DFT results

At the r2SCAN+rVV10 level, H* on clean Rh(111) (surface concentration 1.01E14 cm-2) (remark: this method missed its lab check) shows an E<sub>ads</sub> (negative for stable adsorption) of -2.95 eV and a ΔE<sub>ads</sub> relative to ½ H<sub>2</sub>(g) of -0.61 eV.
According to DFT (r2SCAN), Ga on Al's site next to N on O's site in α-Al2O3 in R-3c (charge -1) (remark: such values missed their lab check) has an initial-state ΔBE(O 1s) vs. defect-free crystal (single atom at r = 3.1 Å from defect center) of -0.49 eV, an initial-state ΔBE(O 1s) vs. defect-free crystal (single atom at r = 3.3 Å from defect center) of -0.70 eV and an initial-state ΔBE(O 1s) vs. defect-free crystal (single atom at r = 3.4 Å from defect center) of -0.61 eV.